Task: estimate the PET-OMat-S (machine-learned potential) result for SnPb4SeTe4 (R-3m).
Answer: Hill shear modulus 19.14 GPa, Young's modulus (Voigt–Reuss–Hill average) 49.27 GPa, elastic stiffness coefficient c11 63.03 GPa, elastic stiffness coefficient c12 21.05 GPa, elastic stiffness coefficient c13 31.54 GPa and elastic stiffness coefficient c33 52.20 GPa

Task: estimate the PET-MAD-S 1.6+D3(BJ) (machine-learned potential) result for SnFr2I4 (I4/mmm).
Answer: Hill shear modulus 5.35 GPa, Young's modulus (Voigt–Reuss–Hill average) 14.18 GPa, elastic stiffness coefficient c11 32.99 GPa, elastic stiffness coefficient c12 3.77 GPa, elastic stiffness coefficient c13 5.74 GPa and elastic stiffness coefficient c33 26.07 GPa

Task: estimate the MACE-MPA-0+D3(BJ) (machine-learned potential) result for TaYN2O (Ima2).
Answer: Hill shear modulus 110.8 GPa, Young's modulus (Voigt–Reuss–Hill average) 286.1 GPa, Poisson's ratio ν_H in the Hill approximation 0.292, longitudinal sound velocity v_l (polycrystalline) 6.720 km s⁻¹, aggregate shear-wave velocity V_S 3.643 km s⁻¹ and θ_D from the mean sound velocity 521.6 K

Q: What does r2SCAN meta-GGA give for MgSeO4 (I-4)?
A: The Hill shear modulus is 6.71 GPa, the Young's modulus (Voigt–Reuss–Hill average) is 17.07 GPa, the elastic stiffness coefficient c11 is 27.42 GPa, the elastic stiffness coefficient c12 is -0.64 GPa and the elastic stiffness coefficient c13 is 10.21 GPa.

Q: What does MACE-MPA-0 (machine-learned potential) give for Al2NiCo5Nb4 (Amm2)?
A: The Hill shear modulus is 72.37 GPa, the Young's modulus (Voigt–Reuss–Hill average) is 193.4 GPa, the frequency of the highest optical mode at Γ in the computed cell is 413.5 cm⁻¹, the Poisson's ratio ν_H in the Hill approximation is 0.336, the longitudinal sound velocity v_l (polycrystalline) is 5.999 km s⁻¹ and the aggregate shear-wave velocity V_S is 2.982 km s⁻¹.

Task: estimate the PET-OMat-S (machine-learned potential) result for GaAlCu4Au2Mg8 (P2/m).
Answer: Hill shear modulus 22.06 GPa, Young's modulus (Voigt–Reuss–Hill average) 59.51 GPa, frequency of the highest optical mode at Γ in the computed cell 297.4 cm⁻¹, Poisson's ratio ν_H in the Hill approximation 0.349, longitudinal sound velocity v_l (polycrystalline) 4.070 km s⁻¹ and aggregate shear-wave velocity V_S 1.960 km s⁻¹

Q: What does EAM (force field) give for Ag3W5 (Immm) (remark: doubtful: it relaxed to a cell whose proportions differ from the given one's by over 8%)?
A: The Hill shear modulus is 82.70 GPa, the Young's modulus (Voigt–Reuss–Hill average) is 221.8 GPa, the Poisson's ratio ν_H in the Hill approximation is 0.341, the longitudinal sound velocity v_l (polycrystalline) is 4.731 km s⁻¹, the aggregate shear-wave velocity V_S is 2.323 km s⁻¹ and the θ_D from the mean sound velocity is 303.1 K.

Task: estimate the SevenNet-0 (machine-learned potential) result for NiPtRu2 (R3m).
Answer: Hill shear modulus 49.99 GPa, Young's modulus (Voigt–Reuss–Hill average) 141.9 GPa, elastic stiffness coefficient c11 396.8 GPa, elastic stiffness coefficient c12 255.8 GPa, elastic stiffness coefficient c13 234.7 GPa and elastic stiffness coefficient c33 398.8 GPa